DFT results

Within DFT (PBEsol), FeCo4Ni4 (I4/mmm) is found to have an electronic DOS in a window of about ±0.4 eV centered on the Fermi energy of 1.104 states/eV per atom, a spin polarisation near the Fermi level of -55.15 % and a maximum local spin moment of 2.602 μ_B.
K replacing Sr in F₅SrZn (C2/c) (1 in 4) was studied in r²SCAN+D4+SOC (remark: doubtful: the average over energy may be far from the value at the Fermi level itself, and can even change the other way), where its electronic DOS in a window of about ±0.4 eV centered on the Fermi energy equals 0.698 states/eV per atom.
MoTa₃W₄ (R3) was studied in hybrid DFT (HSE06), where its electronic DOS in a window of about ±0.4 eV centered on the Fermi energy equals 0.608 states/eV per atom.
A neutral native Sn interstitial in CGe₄Si₄Sn (I4̄m2) (50-atom cell) was studied in DFT (r2SCAN), where its electronic DOS in a window of about ±0.4 eV centered on the Fermi energy equals 0.176 states/eV per atom.
Mn4GeS8 (F-43m) was studied in r²SCAN+rVV10, where its electronic DOS in a window of about ±0.4 eV centered on the Fermi energy equals 0.441 states/eV per atom, its spin polarisation near the Fermi level equals 75.94 % and its maximum local spin moment equals 3.787 μ_B.
Within DFT (r2SCAN), a neutral Mo antisite on the Mn site in Ir₂MnMo (P4/mmm) (32-atom cell) (remark: doubtful) is found to have an electronic DOS in a window of about ±0.4 eV centered on the Fermi energy of 0.639 states/eV per atom, a spin polarisation near the Fermi level of -9.30 %, a net spin magnetisation per cell of 10.79 μ_B and a maximum local spin moment of 2.807 μ_B.
AlPd₄Sr₂Zn₃ (P4̄m2) was studied in r²SCAN+SOC, where its electronic DOS in a window of about ±0.4 eV centered on the Fermi energy equals 0.392 states/eV per atom.
A neutral Mo antisite on the S site (site 5 of 8) in Mo₂S₈TaW (Pm) (24-atom cell) was studied in hybrid DFT (HSE06), where its electronic DOS in a window of about ±0.4 eV centered on the Fermi energy equals 0.149 states/eV per atom.
Within DFT (PBEsol), BaMn₃O₆ (C2/m) (remark: not the ground state) is found to have an electronic DOS in a window of about ±0.4 eV centered on the Fermi energy of 0.393 states/eV per atom, a spin polarisation near the Fermi level of -9.73 % and a maximum local spin moment of 3.068 μ_B.
Within DFT (r2SCAN), a neutral vacancy on the Ni sublattice in NiPd₃Si₄ (Pm) (32-atom cell) is found to have an electronic DOS in a window of about ±0.4 eV centered on the Fermi energy of 0.271 states/eV per atom.
Within DFT-LDA, Mn3FeNi12 (Cmmm) is found to have an electronic DOS in a window of about ±0.4 eV centered on the Fermi energy of 0.987 states/eV per atom, a spin polarisation near the Fermi level of -10.10 % and a maximum local spin moment of 3.452 μ_B.
Al₆Ta₃W₂ (Cmmm) was studied in MS-PBEl, where its electronic DOS in a window of about ±0.4 eV centered on the Fermi energy equals 0.477 states/eV per atom.
A neutral Ca vacancy in Ca2Pt4GaSn3 (P-4m2) (30-atom cell) was studied in r²SCAN+SOC, where its electronic DOS in a window of about ±0.4 eV centered on the Fermi energy equals 0.495 states/eV per atom.
A neutral As antisite on the Bi site in AsBi₂Ti₆ (P31m) (27-atom cell) was studied in DFT (PBEsol), where its electronic DOS in a window of about ±0.4 eV centered on the Fermi energy equals 0.954 states/eV per atom.
A neutral Co antisite on the Sn site in CoFe₂Sn (F4̄3m) (32-atom cell) was studied in DFT (r2SCAN), where its electronic DOS in a window of about ±0.4 eV centered on the Fermi energy equals 0.669 states/eV per atom, its spin polarisation near the Fermi level equals -51.19 %, its net spin magnetisation per cell equals 55.53 μ_B and its maximum local spin moment equals 3.066 μ_B.
Within hybrid DFT (HSE06), a neutral vacancy on the Ti sublattice in Si₆TiVW (P2) (36-atom cell) is found to have an electronic DOS in a window of about ±0.4 eV centered on the Fermi energy of 0.245 states/eV per atom.